Formula; Case; Method; Remark; Mean NN distance d_NN of Ca [Å]; Length of the shortest bond to calcium [Å]; Maximum nearest-neighbor (NN) distance d_max of Ca [Å]; Deviation of the calcium position from the ideal site [Å]; net magnetic moment per dopant [μ_B]; Average nearest-neighbor distance of the replaced atom in the undoped crystal [Å]
GaN (P63mc) at a doping level of 1.2×10²¹ cm⁻³ (2.78% substitution of Ga by Ca); periodic array of neutral dopants, at the undoped r2SCAN lattice, site symmetry 3m; r2SCAN; not checked against measurements; 2.220; 2.213; 2.240; 0.10; 1; 1.948